{"formula": "Ti3Mo2", "sg": "R-3m", "xc": "r2SCAN-L", "near-Fermi-level density of states (DOS, window half-width ≈ 0.2 eV) [states/eV per atom]": 1.283}